Ru$_3$Co$_2$Si$_5$ (R$\bar{3}$m) by r2SCAN meta-GGA -> calculated energy gap 0.0 eV
SnGe$_3$S$_2$Te$_2$ (R$\bar{3}$m) by WC (remark: doubtful: the gap is so narrow that the bands may be crossed or inverted) -> calculated energy gap 0.1 eV